{"compound": "FeCo2NiB4", "space_group": "No. 6", "system": "Al incorporated on the Fe sublattice (Al_Fe), substitution level 1/4", "method": "r2SCAN", "electronic density of states near the Fermi level (within about 0.4 eV) [states/eV per atom]": 0.387}
{"compound": "CaP", "space_group": "P-62m", "method": "PBEsol", "median optical transition energy [eV]": 3.757}
{"compound": "Pb2SSe", "space_group": "No. 31", "system": "(100) face, 8.6 Å slab", "method": "r2SCAN", "conduction band minimum below the vacuum level [eV]": 3.3}
{"compound": "MgSc2Pd3", "space_group": "P4/mmm", "method": "r2SCAN+D3(BJ)", "electronic density of states near the Fermi level (within about 0.4 eV) [states/eV per atom]": 0.491}
{"compound": "PdNi3In6", "space_group": "No. 156", "system": "neutral In vacancy (V_In) (site 4 of 6), 30-atom cell, chemical potentials of the pure elements", "method": "MACE-MPA-0 (machine-learned potential)", "formation enthalpy [eV]": 1.0}
{"compound": "RhPCl2", "space_group": "No. 156", "method": "HLE17", "theoretical minimum direct energy gap [eV]": 2.334}
{"compound": "MoCr", "space_group": "No. 227", "system": "(311) face, 7.2 Å slab", "method": "HSE06", "theoretical E_gap [eV]": 0.0}
{"compound": "HfGeO4 (hafnium germanate)", "space_group": "No. 125", "method": "HSE06", "formation energy per atom [eV/atom]": -2.6}
{"compound": "Ca3VN3", "space_group": "No. 63", "system": "Pb incorporated on the vanadium sublattice (Pb_V), substitution level 1/4", "method": "WC", "remark": "doubtful", "theoretical largest eigenvalue gap in the neighborhood of the Fermi level [eV]": 0.501}
{"compound": "Sc4PSe2S", "space_group": "No. 10", "system": "neutral antisite Se on the S sublattice (Se_S), 32-atom cell, chemical potentials of the pure elements", "method": "r2SCAN+SOC", "remark": "doubtful: it includes the strain energy of another functional's geometry", "formation enthalpy [eV]": 0.7}
{"compound": "Pb4SeTeS2", "space_group": "No. 65", "method": "PBEsol", "remark": "doubtful: the cell and its end members may not have kept one structure", "E_mix (ref. Pb4SeTe3 and Pb4SeS3, both Cmmm) [meV/atom]": 39.84}
{"compound": "Ga3NPSb", "space_group": "Imm2", "system": "(100) surface, 5.5 Å film", "method": "HSE03", "remark": "doubtful: it includes the strain energy of another functional's geometry", "surface energy per unit area [J m⁻²]": 0.6}